Calculated properties

| Compound | Symmetry | System | Functional | Result |
|---|---|---|---|---|
| P$_2$Se$_3$ | - | 2D form, +1% uniaxial strain in its plane, at right angles to a shortest lattice vector | PBE | conduction band minimum below the vacuum level 3.62 eV |
| IrCo3 | Pm-3m | - | PET-OMat-S (machine-learned potential) | lowest zone-centre optic mode frequency (negative when imaginary) 134.4 cm⁻¹ |